HSE gives CaCd3O4 (Pm-3m, #221) (remark: doubtful: it includes the strain energy of another functional's geometry) an energy of mixing from CaO and CdO in the Fm-3m structure of -14 meV/atom.